Calculated properties

- MnGe6Se8 (R-3, No. 148): r²SCAN+rVV10 shifted to the HSE06 gap theoretical optical absorption onset relative to E_g 0.16 eV, E_onset (direct absorption, α = 10/μm) 0.67 eV, absorption coefficient at 589 nm from direct transitions 27 per μm, theoretical maximum power conversion efficiency of a 0.5 μm thick solar cell from direct absorption 0.2 %
- K2SiAs2 (Ibam, No. 72): r²SCAN+rVV10 shifted to the HSE06 gap theoretical optical absorption onset relative to E_g 0.43 eV, E_onset (direct absorption, α = 10/μm) 3.13 eV, absorption coefficient at 589 nm from direct transitions 0.59 per μm, theoretical maximum power conversion efficiency of a 0.5 μm thick solar cell from direct absorption 14.5 %
- ZrRbS2F (P2_1/m, No. 11): r²SCAN+rVV10 shifted to the HSE06 gap theoretical optical absorption onset relative to E_g 0.25 eV, E_onset (direct absorption, α = 10/μm) 2.96 eV, absorption coefficient at 589 nm from direct transitions 0.00 per μm, theoretical maximum power conversion efficiency of a 0.5 μm thick solar cell from direct absorption 6.2 %
- Al2AuCuTe4 (Pmn2_1, No. 31): r²SCAN+rVV10 shifted to the HSE06 gap theoretical optical absorption onset relative to E_g 0.33 eV, E_onset (direct absorption, α = 10/μm) 2.75 eV, absorption coefficient at 589 nm from direct transitions 3.3 per μm, theoretical maximum power conversion efficiency of a 0.5 μm thick solar cell from direct absorption 24.7 %
- K2Sb4S7 (C2/c, No. 15): r²SCAN+rVV10 shifted to the HSE06 gap theoretical optical absorption onset relative to E_g 0.32 eV, E_onset (direct absorption, α = 10/μm) 2.94 eV, absorption coefficient at 589 nm from direct transitions 0.00 per μm, theoretical maximum power conversion efficiency of a 0.5 μm thick solar cell from direct absorption 12.1 %
- BaSiF (R-3m, No. 166): r²SCAN shifted to the HSE06 gap theoretical optical absorption onset relative to E_g 0.79 eV, E_onset (direct absorption, α = 10/μm) 1.61 eV, absorption coefficient at 589 nm from direct transitions 13 per μm, theoretical maximum power conversion efficiency of a 0.5 μm thick solar cell from direct absorption 5.9 %
- VSnSrF6 (P-31c, No. 163): r²SCAN+U shifted to the HSE06 gap theoretical optical absorption onset relative to E_g 0.21 eV, E_onset (direct absorption, α = 10/μm) 5.22 eV, absorption coefficient at 589 nm from direct transitions 0.00 per μm, theoretical maximum power conversion efficiency of a 0.5 μm thick solar cell from direct absorption 10.3 %
- C13H12ClN3O4 (C2/c): r²SCAN+rVV10 shifted to the HSE06 gap theoretical optical absorption onset relative to E_g 0.22 eV, E_onset (direct absorption, α = 10/μm) 2.75 eV, absorption coefficient at 589 nm from direct transitions 0.00 per μm, theoretical maximum power conversion efficiency of a 0.5 μm thick solar cell from direct absorption 7.1 %
- Ni2SrS3 (P4_12_12, No. 92): r²SCAN shifted to the HSE06 gap theoretical optical absorption onset relative to E_g 0.36 eV, E_onset (direct absorption, α = 10/μm) 2.82 eV, absorption coefficient at 589 nm from direct transitions 0.00 per μm, theoretical maximum power conversion efficiency of a 0.5 μm thick solar cell from direct absorption 10.2 %
- C8H10MnN12 (P-1, No. 2): r²SCAN+rVV10 shifted to the HSE06 gap theoretical optical absorption onset relative to E_g 1.02 eV, E_onset (direct absorption, α = 10/μm) 4.38 eV, absorption coefficient at 589 nm from direct transitions 0.00 per μm, theoretical maximum power conversion efficiency of a 0.5 μm thick solar cell from direct absorption 1.6 %
- BiSeI (Pnma, No. 62): r²SCAN shifted to the HSE06 gap with spin–orbit coupling theoretical optical absorption onset relative to E_g 0.04 eV, E_onset (direct absorption, α = 10/μm) 1.75 eV, absorption coefficient at 589 nm from direct transitions 20 per μm, theoretical maximum power conversion efficiency of a 0.5 μm thick solar cell from direct absorption 31.0 %
- Co2VNbSi2 (Pm, No. 6): r²SCAN shifted to the HSE06 gap theoretical optical absorption onset relative to E_g 0.46 eV, E_onset (direct absorption, α = 10/μm) 2.25 eV, absorption coefficient at 589 nm from direct transitions 4.2 per μm, theoretical maximum power conversion efficiency of a 0.5 μm thick solar cell from direct absorption 18.9 %
- Ag2CeRb2Se4 (C2/m, No. 12): r²SCAN+rVV10 shifted to the HSE06 gap theoretical optical absorption onset relative to E_g 0.32 eV, E_onset (direct absorption, α = 10/μm) 2.02 eV, absorption coefficient at 589 nm from direct transitions 15 per μm, theoretical maximum power conversion efficiency of a 0.5 μm thick solar cell from direct absorption 20.1 %
- W7MoSe16 (P-6m2): r²SCAN+rVV10 shifted to the HSE06 gap theoretical optical absorption onset relative to E_g 0.45 eV, E_onset (direct absorption, α = 10/μm) 2.12 eV, absorption coefficient at 589 nm from direct transitions 9.4 per μm, theoretical maximum power conversion efficiency of a 0.5 μm thick solar cell from direct absorption 18.2 %
- InMg2LiTe4 (I-42m, No. 121): r²SCAN+rVV10 shifted to the HSE06 gap theoretical optical absorption onset relative to E_g 0.05 eV, E_onset (direct absorption, α = 10/μm) 3.08 eV, absorption coefficient at 589 nm from direct transitions 0.00 per μm, theoretical maximum power conversion efficiency of a 0.5 μm thick solar cell from direct absorption 8.3 %
- CaSiCl (R-3m, No. 166): r²SCAN+rVV10 shifted to the HSE06 gap theoretical optical absorption onset relative to E_g 1.32 eV, E_onset (direct absorption, α = 10/μm) 1.97 eV, absorption coefficient at 589 nm from direct transitions 12 per μm, theoretical maximum power conversion efficiency of a 0.5 μm thick solar cell from direct absorption 3.6 %